GGA-PBEsol predicts that Fe<sub>4</sub>MoTa in P-3m1 (remark: doubtful) has a density of states within about 0.4 eV of the Fermi energy of 1.269 states/eV per atom, a spin polarization near the Fermi level of 4.68 %, a Voigt–Reuss–Hill shear modulus of 127.8 GPa, a polycrystalline Young's modulus (Hill) of 327.7 GPa, a stiffness matrix element C11 of 450.1 GPa and a stiffness matrix element C12 of 165.2 GPa.
v2-sregTM predicts that V<sub>Y</sub><sup>×</sup> in AlYSi in P31m (54-atom supercell) has a density of states within about 0.4 eV of the Fermi energy of 0.424 states/eV per atom.